Calculated properties

When the tetragonal TiVAl₂ (102) surface (No. 123) is calculated with DFT (r2SCAN), the surface energy γ is 1.70 J m-2.
When orthorhombic MgCd₂Te₂S (No. 36) is calculated with r²SCAN+rVV10, the formation enthalpy is -0.82 eV per atom.
We ran DFT (PBEsol) on tetragonal La₄Au (No. 87) and found that its bulk modulus is 31 GPa.
When the cubic WPt (111) surface (No. 227) is calculated with RPBE (remark: on the W3Pt side of (111), nearest to W, at a higher saddle than the lowest, with the bond at 1.16 Å), the N₂ dissociation TS energy (RPBE) is -0.041 eV.
In the lab, Sr3N2 (phase not stated) shows a formation enthalpy of -394 kJ/mol (298 K). We ran r²SCAN+rVV10 on Sr3N2 (Ia-3) and found that its formation enthalpy is -0.71 eV per atom.
We ran RPBE on the tetragonal Hf₅TaGe₄ (100) surface (No. 83) (slab: large) and found that its RPBE adsorption energy of H is -1.04 eV, its OH adsorption energy using the revised PBE functional of Hammer, Hansen and Nørskov is -2.587 eV and its ΔE_H* − ΔE_OH* from RPBE is 1.54 eV.
We ran the study of doping limits (r²SCAN, against HSE06's band edges) on LiMgBO3 (C2/c) and found that its E_pin(p-type) − E_VBM is 1.73 eV and its n-type doping limit below the CBM is 2.00 eV.
When Tl5CeS4 (C2/m) is calculated with DFT (r2SCAN), the G-modulus is 11 GPa and the Young's modulus E is 28 GPa.
We ran DFT (r2SCAN) on the (10-10) surface of CsMo3S3 (P63/m) (slab: large) and found that its carbon adsorption energy calculated with the r²SCAN functional is 3.83 eV, its oxygen adsorption energy calculated with the r²SCAN functional is 1.99 eV and its carbon adsorption energy minus oxygen adsorption energy with the r2SCAN meta-GGA functional is 1.841 eV.
We ran DFT (r2SCAN) on monoclinic Mn₂Te₃O₈ (No. 15) and found that its G-modulus is 25 GPa and its Young's modulus E is 62 GPa.
We ran r²SCAN+D4 on trigonal Sb₃TeS₂ (No. 164) and found that its formation enthalpy is -0.16 eV per atom.
We ran DFT (r2SCAN) on orthorhombic CsPtGe (No. 64) and found that its elongation of the Wulff shape is 1.01, its flatness of the equilibrium crystal habit is 3.26, its surface area fraction of the dominant form on the equilibrium crystal shape is 57.4 %, its weighted surface energy of the Wulff shape is 0.33 J m-2, its energy of formation for a particle 5 nanometres in size is -0.363 eV per atom and its sphericity (Wulff construction) is 0.75.